substitutional As on the Si site at the TiSi(001)/Si(111) interface, 1.95·10¹⁴ at./cm² by DFT-r2SCAN (remark: the contact is strongly strained; an idealized interface; this method failed its lab check) -> E(Si site, 2nd TiSi atomic layer) − E(main interface site) 0.60 eV, relative energy (Si site in bulk-like TiSi vs. main interface site) 0.71 eV